Calculated properties

When the reaction O-H* + HfCl4 → O-HfCl3* + HCl at a full inhibitor layer of phenylphosphonic acid (bound by PhPO3H2 + OH* → PC6H5O3* + H* + H2O; 3.3 per nm²) on a-HfO2 (6.7 OH/nm²) (in-plane cell area 1.19 nm²) is calculated with r2SCAN+rVV10 (remark: an unconfirmed saddle; one patch of a glass that a learned potential made), the reacting H-Cl distance at the transition state is 1.44 Å, the reacting Hf-O distance at the transition state is 2.25 Å, the reacting O-H distance at the transition state is 1.42 Å and the reacting Hf-Cl distance at the transition state is 3.59 Å. When the reaction [C3H3N2]* + Ru(tmm)(CO)3 → [C3H3N2]Ru(tmm)(CO)2* + CO (Ru(tmm)(CO)3 = tricarbonyl(trimethylenemethane)ruthenium) at a full inhibitor layer of imidazole (bound by imidazole → C3H3N2* + ½ H2; 3.9 per nm²), less one molecule per cell, on bare TiN(100) surface (in-plane cell area 1.78 nm²) is calculated with optB88-vdW//r2SCAN+rVV10 (remark: not checked against measurements; an unconfirmed saddle), the transition-state energy (relative to the separated reactants) is -0.13 eV and the activation barrier (from the adsorbed state) is 1.27 eV. We ran transition-state theory on HSE06-D3(BJ)//r2SCAN+rVV10 on the reaction O-H* + HfCl4 → O-HfCl3* + HCl at a full inhibitor layer of (tert-butyl)(dimethylamino)dimethylsilane (bound by SiMe2(tBu)(NMe2) + H* → SiC6H15* + C2H7N; 2.1 per nm²), less one molecule per cell, on amorphous SiO2 with 4.1 OH per nm² (1.45 nm² cell, gas at 10 Pa) (remark: not checked against measurements; one patch of a glass that a learned potential made; the slab has a lower form; with estimated vibrations) and found that its log10 of the net rate per site in s⁻¹, ignoring competing reactions (150 °C) is 4.2, its log10 of the net rate per site in s⁻¹, ignoring competing reactions (250 °C) is 4.1 and its log10 of the net rate per site in s⁻¹, ignoring competing reactions (350 °C) is 4.0.